According to r²SCAN+rVV10, a free-standing (011) slab of polar orthorhombic (Pca21) HfO<sub>2</sub> with 12 cation layers (polar along c, both faces bare) (remark: not checked against measurements) has an energy of the crystal that it was cut from relative to the bulk monoclinic (P21/c) phase of 44.8 meV per cation.